First-principles data

amorphous InGaZnO4, O atom (neighbours Ga at 1.86 Å (which has 4 O), In at 2.22 Å (4 O), In at 2.25 Å (6 O); 2.78 Å from the defect) at an O vacancy (charge +1; the missing O was bonded to 2 In and 2 Zn; nearest metals In at 2.1 Å, Zn at 2.4 Å, In at 2.4 Å, Zn at 2.8 Å and Zn at 3.8 Å) | LAK on r²SCAN geometries (remark: a learned potential made the glass; it may ionize in a larger cell; this form is never the stable one in HSE06) | atomic s spin population ρs in the PAW sphere: 0.013 electrons | on-site p spin magnetisation within the PAW radius: 0.045 electrons